{"compound": "CdCr2Se4 spinel", "system": "uniaxial strain ε = +2% along [111]", "method": "CHGNet 0.3.0 (machine-learned potential)", "strain energy Es [meV atom⁻¹]": 1.229, "uniaxial normal stress (compression negative) [GPa]": 0.915}
{"compound": "half-Heusler ErNiSb", "space_group": "F-43m", "system": "-0.75% biaxial strain in the (001) plane", "method": "PET-OMat-S (machine-learned potential)", "strain energy Es [meV atom⁻¹]": 1.579, "average in-plane stress (tensile positive) [GPa]": -1.636}
{"compound": "Sb2SeTe2", "system": "atomically thin sheet, +1.2% in-plane biaxial strain", "method": "DFT-PBEsol", "strain energy Es [meV atom⁻¹]": 2.100, "mean in-plane 2D stress (positive = tensile) [N/m]": 0.950}
{"compound": "Ge3Si3N8", "space_group": "P-6", "system": "+1.6% biaxial strain in the (0001) plane, other dimensions held", "method": "PET-OMat-S (machine-learned potential)", "strain energy Es [meV atom⁻¹]": 8.629, "average in-plane stress (tensile positive) [GPa]": 7.276}